Relaxed structures from a DFT study of Al on Si's site at the Si core of the 90° Shockley partial in SiC (F-43m)

They can include metastable forms and reference structures, such as a clean host or a free molecule. Learned potentials proposed many of the starting structures, and made any amorphous part.

The defect in the dipole's cell (AlC288Si287, charge +1), relaxed in r2SCAN:
576
Lattice="15.0888 -15.1411 0.0158 16.9147 15.1411 -0.0209 0 0 12.3218" pbc="T T T"
C 15.711 -12.927 0.012
Si 17.455 -12.281 0.015
C 12.056 -10.419 0.011
C 17.395 -10.395 0.009
Si 13.836 -9.781 0.01
C 8.445 -7.883 0.018
C 13.825 -7.886 0.006
C 20.928 -5.377 0.004
Si 22.701 -4.782 0.02
Si 6.601 -4.674 0.014
C 22.755 -2.899 0.021
C 27.847 -2.918 0.007
C 6.465 -2.802 0.015
Si 2.876 -2.199 0.015
C 2.625 -0.307 0.035
Si 0.813 0.322 0.005
Si 6.058 0.415 0.031
C 27.269 2.156 0.005
Si 29.044 2.827 -0.005
C 18.148 4.733 -0.002
C 23.549 4.682 0.028
C 12.846 4.75 -0.002
Si 25.352 5.331 0.005
Si 14.623 5.373 -0.003
Si 19.949 5.355 0.003
C 9.34 7.242 -0.004
C 14.629 7.248 0.003
C 19.965 7.252 0.002
Si 11.104 7.854 0.016
Si 16.399 7.886 -0.002
Si 21.756 7.888 0.008
C 11.082 9.714 0.045
C 16.362 9.772 -0.004
C 21.731 9.785 -0.001
Si 12.829 10.355 0.004
Si 18.129 10.408 -0.006
C 18.031 12.298 -0.013
Si 14.472 12.906 -0.017
Si 23.545 2.757 0.064
Si 24.525 -2.322 0.169
C 25.058 -0.5 0.605
C 26.592 -0.495 1.316
Si 8.479 0.538 1.433
C 13.054 -12.938 1.548
C 14.739 -10.408 1.55
C 20.027 -10.354 1.536
Si 16.504 -9.77 1.549
C 11.133 -7.893 1.549
C 16.492 -7.884 1.545
C 21.775 -7.874 1.538
Si 12.931 -7.261 1.548
Si 23.546 -7.288 1.548
Si 18.26 -7.247 1.544
C 12.971 -5.357 1.546
C 18.294 -5.367 1.541
C 7.555 -5.297 1.55
Si 9.384 -4.678 1.528
Si 14.774 -4.736 1.542
Si 20.068 -4.749 1.543
C 20.151 -2.867 1.536
C 9.477 -2.79 1.535
C 14.882 -2.84 1.541
Si 11.303 -2.212 1.526
Si 16.698 -2.209 1.534
C 22.171 -0.38 1.486
C 11.608 -0.297 1.532
C 16.927 -0.32 1.52
Si 13.474 0.345 1.531
Si 18.76 0.312 1.494
Si 30.176 0.31 1.512
C 3.26 2.234 1.538
C 13.622 2.222 1.531
C 18.954 2.199 1.524
C 8.412 2.341 1.512
Si 20.794 2.806 1.531
Si 4.97 2.925 1.528
Si 10.186 2.93 1.548
Si 15.42 2.853 1.533
C 15.485 4.735 1.538
C 20.844 4.709 1.541
C 26.244 4.664 1.539
C 10.207 4.774 1.534
Si 6.689 5.417 1.513
Si 11.98 5.376 1.544
Si 17.272 5.369 1.537
C 17.287 7.258 1.539
C 22.668 7.251 1.55
Si 13.745 7.87 1.546
Si 19.071 7.891 1.539
C 13.713 9.746 1.547
C 19.041 9.787 1.537
Si 15.463 10.393 1.536
Si 20.823 10.431 1.536
C 15.372 12.278 1.525
Si 17.11 12.928 1.526
C 16.892 14.82 1.52
Si 14.814 -12.297 1.552
Si 11.132 -9.809 1.553
Si 7.547 -7.23 1.559
C 23.544 -5.443 1.557
Si 25.293 -4.836 1.623
C 3.817 -2.807 1.568
Si 21.926 -2.27 1.551
Si 26.967 -2.329 1.554
Si 5.609 -2.158 1.558
C 5.352 -0.248 1.609
Si 3.476 0.351 1.565
Si 26.27 2.726 1.552
Si 22.654 5.329 1.567
C 11.983 7.236 1.554
C 25.265 -2.995 1.713
C 24.383 2.107 1.656
Si 23.921 0.234 1.867
Si 8.614 -2.156 3.041
C 9.086 -0.291 2.967
C 29.281 -0.338 3.012
Si 21.34 0.27 3.015
Si 27.403 0.264 2.964
C 15.715 -12.927 3.091
Si 17.459 -12.283 3.098
C 12.052 -10.427 3.09
C 17.394 -10.4 3.09
Si 13.834 -9.786 3.089
Si 19.143 -9.751 3.087
C 8.444 -7.888 3.097
C 13.826 -7.891 3.086
C 19.131 -7.882 3.084
Si 15.608 -7.258 3.084
Si 20.893 -7.266 3.081
Si 10.242 -7.245 3.091
C 15.649 -5.368 3.081
C 20.904 -5.412 3.083
C 10.268 -5.329 3.086
Si 22.671 -4.842 3.089
Si 12.084 -4.716 3.086
Si 17.434 -4.735 3.08
Si 6.657 -4.646 3.093
C 22.678 -3.017 3.086
C 27.85 -2.904 3.101
C 12.177 -2.805 3.09
C 17.537 -2.848 3.074
C 6.652 -2.672 3.094
Si 2.865 -2.2 3.094
Si 14.02 -2.208 3.082
Si 19.328 -2.222 3.073
C 2.631 -0.305 3.091
C 14.245 -0.314 3.084
C 19.543 -0.334 3.051
Si 0.824 0.323 3.073
Si 16.088 0.325 3.067
Si 10.841 0.36 3.103
C 11.006 2.236 3.068
C 16.271 2.21 3.069
C 21.655 2.157 3.093
C 27.244 2.161 3.065
C 5.811 2.368 3.081
Si 18.082 2.842 3.067
Si 29.033 2.816 3.062
Si 12.784 2.86 3.08
Si 7.551 2.99 3.064
C 12.84 4.734 3.081
C 18.153 4.734 3.075
C 23.545 4.68 3.128
C 7.571 4.825 3.055
Si 25.352 5.325 3.087
Si 9.338 5.405 3.076
Si 14.616 5.365 3.08
Si 19.955 5.358 3.08
C 14.626 7.243 3.083
C 9.338 7.253 3.079
C 19.976 7.264 3.079
Si 11.107 7.849 3.1
Si 16.396 7.883 3.08
Si 21.773 7.904 3.085
C 11.092 9.699 3.127
C 16.36 9.769 3.077
C 21.764 9.829 3.077
Si 12.828 10.358 3.093
Si 18.125 10.406 3.075
C 18.025 12.296 3.069
Si 14.467 12.915 3.057
Si 5.993 0.521 3.215
Si 23.533 2.757 3.185
Si 24.359 -2.346 3.265
C 23.845 -0.513 3.73
Si 8.099 0.521 4.309
C 22.304 -0.5 4.401
C 26.736 -0.381 4.548
C 13.04 -12.942 4.624
Si 14.807 -12.303 4.63
C 14.735 -10.413 4.63
C 20.025 -10.355 4.637
Si 11.152 -9.789 4.632
Si 16.501 -9.774 4.63
C 11.145 -7.885 4.628
C 16.49 -7.888 4.625
C 21.775 -7.869 4.624
Si 12.938 -7.256 4.625
Si 18.257 -7.251 4.623
Si 23.546 -7.278 4.637
Si 7.546 -7.237 4.638
C 12.978 -5.357 4.62
C 18.289 -5.373 4.621
C 23.545 -5.426 4.642
C 7.553 -5.305 4.636
Si 20.062 -4.762 4.62
Si 9.371 -4.68 4.63
Si 14.779 -4.734 4.619
C 20.138 -2.89 4.616
C 3.813 -2.829 4.627
C 14.89 -2.841 4.614
C 9.408 -2.743 4.642
Si 21.909 -2.326 4.608
Si 26.962 -2.272 4.631
Si 5.584 -2.154 4.63
Si 11.298 -2.168 4.647
Si 16.7 -2.207 4.613
C 16.922 -0.318 4.604
Si 3.419 0.338 4.65
Si 13.424 0.339 4.641
Si 18.736 0.317 4.593
Si 30.155 0.307 4.572
C 3.25 2.231 4.628
C 13.629 2.219 4.615
C 18.942 2.205 4.611
C 8.429 2.33 4.568
Si 15.42 2.848 4.613
Si 20.774 2.82 4.617
Si 26.34 2.805 4.638
Si 4.965 2.921 4.635
Si 10.188 2.912 4.61
C 15.489 4.734 4.617
C 20.837 4.72 4.625
C 26.28 4.708 4.623
C 10.211 4.771 4.609
Si 22.647 5.34 4.648
Si 6.688 5.419 4.606
Si 11.982 5.375 4.626
Si 17.274 5.366 4.617
C 11.986 7.236 4.636
C 17.288 7.255 4.618
C 22.664 7.258 4.631
Si 13.748 7.869 4.626
Si 19.071 7.887 4.619
C 13.717 9.741 4.627
C 19.039 9.781 4.614
Si 15.464 10.396 4.616
Si 20.819 10.42 4.616
C 15.371 12.285 4.604
Si 17.111 12.93 4.605
C 16.894 14.823 4.587
Si 25.302 -4.824 4.682
C 25.28 -2.974 4.738
C 5.175 -0.281 4.686
C 11.567 -0.274 4.681
C 24.557 2.141 4.741
Si 24.99 0.259 4.953
C 7.815 -0.286 5.985
Si 21.513 0.262 6.043
Si 8.326 -2.151 6.107
Si 19.339 -2.219 6.147
C 14.293 -0.317 6.147
C 19.629 -0.336 6.094
C 29.365 -0.341 6.128
Si 16.092 0.324 6.141
Si 27.569 0.262 6.082
C 21.687 2.159 6.135
Si 7.576 2.946 6.12
C 7.574 4.798 6.134
Si 9.339 5.395 6.149
C 18.035 12.299 6.148
Si 14.472 12.907 6.144
C 15.709 -12.928 6.174
Si 17.453 -12.283 6.178
C 12.057 -10.422 6.173
C 17.393 -10.397 6.171
Si 13.837 -9.783 6.171
Si 19.141 -9.736 6.168
C 8.445 -7.884 6.179
C 13.827 -7.888 6.166
C 19.136 -7.864 6.165
Si 15.609 -7.257 6.165
Si 10.245 -7.25 6.167
Si 20.903 -7.244 6.164
C 15.65 -5.365 6.161
C 20.928 -5.375 6.165
C 10.279 -5.336 6.155
Si 22.701 -4.782 6.181
Si 6.605 -4.7 6.176
Si 12.096 -4.725 6.159
Si 17.435 -4.733 6.16
C 22.755 -2.898 6.182
C 27.847 -2.917 6.168
C 6.529 -2.805 6.173
C 12.203 -2.829 6.152
C 17.542 -2.843 6.153
Si 2.88 -2.199 6.177
Si 14.039 -2.204 6.153
C 2.626 -0.309 6.198
Si 0.814 0.321 6.168
Si 6.042 0.364 6.194
C 16.274 2.211 6.152
C 27.269 2.155 6.167
C 5.868 2.26 6.154
C 11.067 2.345 6.152
Si 18.079 2.845 6.151
Si 23.544 2.757 6.225
Si 29.045 2.825 6.156
Si 12.822 2.901 6.156
C 18.151 4.734 6.158
C 23.548 4.682 6.189
C 12.864 4.764 6.162
Si 25.353 5.329 6.166
Si 14.629 5.38 6.16
Si 19.95 5.356 6.164
C 9.339 7.246 6.157
C 14.636 7.255 6.164
C 19.967 7.254 6.163
Si 11.104 7.856 6.178
Si 16.402 7.889 6.159
Si 21.758 7.887 6.169
C 11.082 9.716 6.206
C 16.365 9.775 6.156
C 21.734 9.789 6.16
Si 12.829 10.357 6.165
Si 18.131 10.409 6.155
Si 24.525 -2.322 6.33
Si 10.908 0.5 6.29
C 25.058 -0.5 6.767
Si 8.809 0.51 7.341
C 26.592 -0.494 7.477
C 9.418 -2.73 7.607
C 22.17 -0.38 7.646
C 8.445 2.325 7.635
C 13.055 -12.939 7.71
Si 14.814 -12.298 7.714
C 14.739 -10.409 7.711
C 20.028 -10.363 7.696
Si 11.133 -9.811 7.713
Si 16.504 -9.771 7.711
C 11.135 -7.897 7.707
C 16.492 -7.884 7.706
C 21.774 -7.874 7.699
Si 12.933 -7.263 7.706
Si 23.544 -7.287 7.709
Si 7.548 -7.233 7.722
Si 18.26 -7.246 7.705
C 12.976 -5.361 7.7
C 18.294 -5.365 7.702
C 23.543 -5.442 7.718
C 7.555 -5.298 7.711
Si 9.375 -4.669 7.673
Si 14.778 -4.735 7.7
Si 20.067 -4.748 7.705
C 20.15 -2.865 7.697
C 3.83 -2.813 7.721
C 14.891 -2.84 7.695
Si 21.926 -2.269 7.712
Si 26.967 -2.329 7.715
Si 5.618 -2.151 7.742
Si 11.345 -2.165 7.677
Si 16.703 -2.205 7.691
C 11.763 -0.304 7.726
C 16.938 -0.317 7.675
Si 3.483 0.344 7.734
Si 13.505 0.327 7.7
Si 18.764 0.314 7.652
Si 30.178 0.31 7.675
C 3.259 2.229 7.7
C 13.646 2.218 7.694
C 18.958 2.201 7.684
Si 26.27 2.726 7.713
Si 20.795 2.807 7.692
Si 4.975 2.909 7.684
Si 15.426 2.852 7.694
Si 10.196 2.954 7.68
C 15.494 4.737 7.699
C 20.845 4.711 7.702
C 26.244 4.664 7.701
C 10.217 4.799 7.697
Si 22.655 5.33 7.728
Si 6.689 5.415 7.671
Si 11.988 5.386 7.7
Si 17.276 5.371 7.699
C 11.988 7.245 7.715
C 17.291 7.26 7.7
C 22.669 7.253 7.711
Si 13.749 7.876 7.705
Si 19.073 7.892 7.701
C 13.715 9.75 7.708
C 19.043 9.788 7.698
Si 15.465 10.396 7.697
Si 20.825 10.43 7.7
C 15.373 12.281 7.685
Si 17.112 12.929 7.686
C 16.897 14.82 7.685
Si 25.293 -4.835 7.784
C 5.342 -0.258 7.788
C 24.383 2.107 7.816
C 25.265 -2.994 7.875
Si 23.92 0.234 8.028
C 9.103 -0.272 9.072
Si 27.403 0.264 9.124
Si 13.834 -9.786 9.25
Si 19.145 -9.753 9.243
C 13.826 -7.891 9.246
C 19.131 -7.883 9.244
Si 15.608 -7.258 9.245
Si 20.893 -7.267 9.241
Si 10.242 -7.241 9.242
C 15.649 -5.367 9.241
C 20.904 -5.412 9.244
C 10.27 -5.323 9.225
Si 12.09 -4.72 9.237
Si 17.433 -4.734 9.241
C 22.677 -3.017 9.248
C 12.197 -2.818 9.233
C 17.537 -2.845 9.236
Si 14.038 -2.206 9.235
Si 19.328 -2.22 9.234
Si 8.629 -2.122 9.196
C 14.311 -0.315 9.247
C 19.544 -0.333 9.213
C 29.282 -0.338 9.173
Si 0.83 0.323 9.239
Si 10.874 0.349 9.21
Si 16.117 0.324 9.233
Si 21.341 0.271 9.177
C 11.015 2.238 9.212
C 16.282 2.212 9.233
C 27.244 2.162 9.226
C 5.822 2.354 9.235
Si 18.088 2.844 9.23
Si 29.033 2.816 9.223
Si 12.789 2.86 9.223
Si 7.567 2.967 9.173
C 12.844 4.736 9.239
C 18.157 4.736 9.237
C 7.574 4.815 9.203
Si 25.353 5.327 9.249
Si 9.338 5.409 9.229
Si 14.619 5.366 9.237
Si 19.958 5.36 9.242
C 14.628 7.245 9.243
C 9.338 7.257 9.242
C 19.977 7.265 9.241
Si 16.398 7.884 9.24
Si 21.775 7.907 9.248
C 16.361 9.77 9.237
C 21.767 9.831 9.24
Si 18.127 10.407 9.235
C 18.027 12.297 9.226
Si 14.467 12.916 9.217
C 15.717 -12.928 9.254
Si 17.462 -12.284 9.257
C 12.052 -10.427 9.251
C 17.395 -10.401 9.251
C 8.445 -7.885 9.259
Si 22.67 -4.842 9.251
Si 6.661 -4.638 9.261
C 27.85 -2.903 9.263
C 6.658 -2.67 9.263
Si 2.869 -2.201 9.254
C 2.642 -0.306 9.262
C 21.656 2.158 9.255
Si 23.533 2.758 9.346
C 23.546 4.681 9.29
Si 11.107 7.852 9.26
C 11.092 9.701 9.289
Si 12.829 10.36 9.254
Si 24.358 -2.346 9.427
Si 6.026 0.504 9.38
C 23.844 -0.512 9.891
Si 8.129 0.545 10.419
C 22.304 -0.5 10.563
C 9.484 -2.77 10.719
C 26.735 -0.381 10.709
Si 30.155 0.308 10.733
C 8.429 2.352 10.706
Si 10.174 2.916 10.727
C 16.893 14.823 10.748
C 13.04 -12.941 10.785
Si 14.808 -12.302 10.791
C 14.735 -10.412 10.791
C 20.028 -10.354 10.793
Si 11.151 -9.785 10.792
Si 16.501 -9.773 10.79
C 11.143 -7.879 10.785
C 16.489 -7.887 10.786
C 21.777 -7.874 10.783
Si 12.936 -7.255 10.785
Si 18.257 -7.251 10.783
Si 23.546 -7.278 10.797
Si 7.548 -7.227 10.801
C 12.977 -5.358 10.779
C 18.288 -5.373 10.782
C 23.545 -5.427 10.804
C 7.559 -5.294 10.798
Si 20.061 -4.762 10.782
Si 25.302 -4.824 10.843
Si 9.386 -4.665 10.776
Si 14.778 -4.735 10.781
C 20.137 -2.89 10.778
C 3.804 -2.825 10.782
C 14.889 -2.842 10.778
Si 21.908 -2.326 10.77
Si 26.962 -2.272 10.792
Si 5.584 -2.163 10.811
Si 11.308 -2.209 10.777
Si 16.701 -2.207 10.777
C 11.609 -0.301 10.787
C 16.934 -0.318 10.777
Si 3.437 0.341 10.82
Si 13.484 0.339 10.772
Si 18.742 0.317 10.76
C 3.258 2.232 10.789
C 13.626 2.219 10.773
C 18.944 2.206 10.775
Si 20.775 2.822 10.78
Si 26.34 2.806 10.799
Si 4.972 2.925 10.78
Si 15.425 2.851 10.771
C 15.487 4.734 10.778
C 20.838 4.721 10.787
C 26.28 4.71 10.784
C 10.214 4.77 10.766
Si 22.649 5.343 10.81
Si 6.693 5.412 10.755
Si 11.979 5.376 10.776
Si 17.274 5.367 10.777
C 11.986 7.236 10.796
C 17.288 7.255 10.779
C 22.666 7.26 10.793
Si 13.747 7.869 10.784
Si 19.071 7.887 10.781
C 13.717 9.74 10.787
C 19.038 9.781 10.775
Si 15.464 10.396 10.776
Si 20.819 10.423 10.779
C 15.371 12.285 10.764
Si 17.112 12.93 10.764
C 25.279 -2.974 10.899
C 5.213 -0.279 10.865
C 24.557 2.141 10.902
Si 24.989 0.26 11.114
C 7.974 -0.182 12.194
Si 21.514 0.262 12.207
Si 27.569 0.263 12.243
Si 19.143 -9.734 12.325
C 19.137 -7.864 12.324
Si 15.608 -7.256 12.327
Si 10.244 -7.245 12.327
Si 20.904 -7.247 12.323
C 15.647 -5.365 12.324
C 10.279 -5.337 12.315
Si 12.093 -4.729 12.32
Si 17.434 -4.734 12.322
C 12.198 -2.83 12.316
C 17.54 -2.844 12.318
Al 8.372 -2.171 12.278
Si 14.031 -2.214 12.318
Si 19.339 -2.219 12.31
C 14.275 -0.318 12.317
C 19.631 -0.337 12.26
C 29.363 -0.341 12.288
Si 16.093 0.322 12.309
Si 11.083 0.494 12.311
C 16.267 2.21 12.314
C 21.688 2.159 12.297
C 5.865 2.286 12.315
C 11.01 2.299 12.303
Si 18.078 2.844 12.312
Si 12.815 2.893 12.31
Si 7.576 2.955 12.261
C 7.577 4.799 12.295
Si 9.34 5.392 12.305
